Computed values

one-shot HSE06 on r2SCAN+rVV10 orbitals and geometries predicts that a freestanding HfO₂ membrane with (100) faces and 2 cation layers, derived from the centrosymmetric Pbcn polymorph (indexed on a 4.9 × 5.7 × 5.2 Å cell, bare) (remark: not checked against measurements) has an energy of the parent bulk crystal relative to the bulk monoclinic (P21/c) phase of 65.4 meV per cation. PBEsol on r2SCAN+rVV10 geometries gives a free-standing (011) slab of polar orthorhombic (Pca21) Hf₀.₅Zr₀.₅O₂ with 8 cation layers (polar axis c, Hf and Zr in alternate planes, 1×2 cell, with 1 × (OH⁻ added on the positive face and H⁺ added on the negative face) per 75 Å² cell) (remark: not checked against measurements) an energy of the parent bulk crystal relative to the bulk monoclinic (P21/c) phase of 55.2 meV per cation.